Calculated properties

* gaseous RuCpMe(CO)2, name: dicarbonyl(cyclopentadienyl)(methyl)ruthenium: ωB97M-V//ωB97X-D3(BJ) Ru 4d share of the orbital emptied by vertical ionization 52 %, C 2p share of the orbital emptied by vertical ionization 33 %, O 2p share of the orbital emptied by vertical ionization 11 %, root-mean-square radius of the orbital emptied by vertical ionization 1.8 Å
* gaseous Ru(CO), name: carbonylruthenium: ωB97M-V//ωB97X-D3(BJ) Ru 4d share of the orbital emptied by vertical ionization 100 %, root-mean-square radius of the orbital emptied by vertical ionization 1.1 Å
* gaseous Ru(CO)4(thf), name: tetracarbonyl(tetrahydrofuran)ruthenium: ωB97M-V//ωB97X-D3(BJ) Ru 4d share of the orbital emptied by vertical ionization 50 %, C 2p share of the orbital emptied by vertical ionization 21 %, O 2p share of the orbital emptied by vertical ionization 14 %, C 2s share of the orbital emptied by vertical ionization 10 %, share of the orbital emptied by vertical ionization that lies outside the free atoms' occupied shells 5 %, root-mean-square radius of the orbital emptied by vertical ionization 1.8 Å
* gaseous RuCl(CO)3, name: tricarbonylchlororuthenium: ωB97M-V//ωB97X-D3(BJ) Ru 4d share of the orbital emptied by vertical ionization 55 %, Cl 3p share of the orbital emptied by vertical ionization 29 %, O 2p share of the orbital emptied by vertical ionization 8 %, C 2p share of the orbital emptied by vertical ionization 6 %, root-mean-square radius of the orbital emptied by vertical ionization 1.8 Å